Computed values

| Compound | System | Method | Remark | O 1s BE shift (initial state only) vs. mean O BE of the defect-free film [eV] | O 1s binding energy shift in the initial-state approximation, relative to the same atom without the defect [eV] |
|---|---|---|---|---|---|
| a-In-Ga-O (cation ratio In:Ga = 3:1) | O atom (bonded to 1 In and 2 Ga; 3.98 Å from the defect) at an O vacancy holding two H (charge 0; as two H on metals; the missing O was bonded to 3 In and 1 Ga; nearest metals In at 2.1 Å, Ga at 2.2 Å, In at 2.3 Å, In at 2.4 Å and In at 3.3 Å) | r2SCAN | not checked against measurements; a learned potential made the glass; with the core hole its sign may differ | -0.21 | -0.06 |
| a-InGaZnO (In:Ga:Zn = 2:3:1) | O atom (neighbours Ga at 1.87 Å (which has 5 O), Ga at 1.92 Å (4 O), Zn at 2.05 Å (5 O); 2.42 Å from the defect) at an O vacancy holding one H (charge -1; as H on metal; the missing O was bonded to 1 In, 2 Ga and 1 Zn; nearest metals Zn at 1.6 Å, Ga at 2.0 Å, Ga at 2.1 Å, In at 2.5 Å and Ga at 2.9 Å) | r2SCAN | not checked against measurements; a learned potential made the glass; it may ionize in a larger cell; metals trap two of the electrons, and in HSE06 such forms are almost never as stable as charge +1; without the cell's charged background, about 0.2 eV higher per unit of positive charge; with the core hole its sign may differ | 0.01 | -0.71 |
| a-Ga-Zn-O (cation ratio Ga:Zn = 2:1) | O atom (neighbours Ga at 1.86 Å (which has 4 O), Ga at 2.03 Å (4 O), Zn at 2.03 Å (5 O), Zn at 2.07 Å (5 O); 3.77 Å from the defect) at an O vacancy with one H 3.6 Å away (charge -1; as H on metal; the missing O was bonded to 2 Ga and 1 Zn; the metals nearest to the vacant site are Ga at 1.5 Å, Ga at 1.6 Å, Zn at 2.1 Å, Ga at 3.2 Å and Ga at 3.2 Å) | r2SCAN | not checked against measurements; a learned potential made the glass; metals trap two of the electrons; includes a lasting rearrangement of the glass; without the cell's charged background, about 0.2 eV higher per unit of positive charge; with the core hole its sign may differ | -0.25 | 0.58 |
| amorphous In-Ga-Zn oxide (In:Ga:Zn = 5:1:3) | O atom (bonded to 2 In and 1 Zn; 3.85 Å from the defect) at an O vacancy holding one H (charge -1; as H on metal; the missing O was bonded to 4 In; nearest metals In at 1.8 Å, In at 1.9 Å, In at 2.1 Å, In at 2.8 Å and Ga at 3.7 Å) | r2SCAN | not checked against measurements; a learned potential made the glass; it may ionize in a larger cell; metals trap two of the electrons, and in HSE06 such forms are almost never as stable as charge +1; without the cell's charged background, about 0.2 eV higher per unit of positive charge; with the core hole its sign may differ | -0.72 | -0.04 |
| amorphous In-Ga-Zn oxide (In:Ga:Zn = 3:1:2) | O atom (bonded to 2 In and 1 Ga; 3.12 Å from the defect) at an O vacancy with one H 4.4 Å away (charge -1; as H on metal; the missing O was bonded to 3 In; the metals nearest to the vacant site are In at 1.5 Å, In at 2.2 Å, Ga at 2.5 Å, In at 2.7 Å and In at 3.5 Å) | r2SCAN | not checked against measurements; a learned potential made the glass; it may ionize in a larger cell; metals trap two of the electrons, and in HSE06 such forms are almost never as stable as charge +1; includes a lasting rearrangement of the glass; without the cell's charged background, about 0.2 eV higher per unit of positive charge; with the core hole its sign may differ | 0.48 | 0.05 |
| a-In-Ga-O (cation ratio In:Ga = 1:5) | O atom (bonded to 3 Ga; to 1 In and 3 Ga without the defect; 2.79 Å from the defect) at an O vacancy holding two H (charge +2; as one H on metal and a hydroxyl; the missing O was bonded to 3 Ga; nearest metals Ga at 1.8 Å, Ga at 2.1 Å, Ga at 2.1 Å, Ga at 3.1 Å and Ga at 3.6 Å) | r2SCAN | not checked against measurements; a learned potential made the glass; without the cell's charged background, about 0.2 eV higher per unit of positive charge; with the core hole its sign may differ | 0.68 | 0.66 |
| a-In-Zn-O (cation ratio In:Zn = 2:1) | O atom (bonded to 4 In; 2.87 Å from the defect) at an O vacancy (charge +2; the missing O was bonded to 3 In; nearest metals In at 2.3 Å, In at 2.7 Å, In at 2.8 Å, Zn at 2.9 Å and Zn at 3.0 Å) | r2SCAN | not checked against measurements; a learned potential made the glass; includes a lasting rearrangement of the glass; without the cell's charged background, about 0.2 eV higher per unit of positive charge; with the core hole its sign may differ | -0.10 | 0.43 |
| a-In-Ga-O (cation ratio In:Ga = 1:2) | O atom (bonded to 2 In and 2 Ga; 2.90 Å from the defect) at an O vacancy (charge 0; the missing O was bonded to 3 Ga; nearest metals Ga at 1.5 Å, Ga at 1.5 Å, Ga at 2.4 Å, Ga at 3.0 Å and Ga at 3.0 Å) | r2SCAN | not checked against measurements; a learned potential made the glass; with the core hole its sign may differ | 0.51 | 0.47 |
| a-InGaZnO (In:Ga:Zn = 3:1:1) | O atom (bonded to 2 In and 1 Zn; 3.78 Å from the defect) at interstitial H (charge -1; as H on metal; nearest metals Zn at 1.7 Å, In at 1.8 Å, Zn at 2.8 Å, Ga at 3.1 Å and In at 3.2 Å) | r2SCAN | not checked against measurements; a learned potential made the glass; usually not the lowest form at this charge; without the cell's charged background, about 0.2 eV higher per unit of positive charge; with the core hole its sign may differ | -0.35 | -0.12 |
| a-Ga-Zn-O (cation ratio Ga:Zn = 5:1) | O atom (bonded to 3 Ga and 1 Zn; to 3 Ga without the defect; 3.78 Å from the defect) at interstitial H (charge -1; as a hydroxyl; nearest metals Ga at 2.4 Å, Ga at 2.6 Å, Ga at 2.7 Å, Zn at 3.0 Å and Ga at 3.2 Å) | r2SCAN | not checked against measurements; a learned potential made the glass; metals trap two of the electrons; without the cell's charged background, about 0.2 eV higher per unit of positive charge; with the core hole its sign may differ | -0.07 | -0.03 |
| a-InGaZnO (In:Ga:Zn = 1:3:6) | O atom (bonded to 2 Ga and 1 Zn; 2.63 Å from the defect) at an O vacancy (charge 0; the missing O was bonded to 2 Ga and 1 Zn; nearest metals Ga at 1.5 Å, Ga at 1.6 Å, Zn at 2.4 Å, Ga at 3.3 Å and Zn at 3.5 Å) | r2SCAN | not checked against measurements; a learned potential made the glass; with the core hole its sign may differ | 0.56 | 0.18 |
| a-In-Zn-O (cation ratio In:Zn = 1:3) | O atom (bonded to 1 In and 3 Zn; 3.94 Å from the defect) at an O vacancy (charge 0; the missing O was bonded to 2 In and 2 Zn; nearest metals In at 1.5 Å, In at 2.0 Å, Zn at 2.5 Å, Zn at 2.9 Å and Zn at 3.0 Å) | r2SCAN | not checked against measurements; a learned potential made the glass; includes a lasting rearrangement of the glass; with the core hole its sign may differ | -0.05 | -0.03 |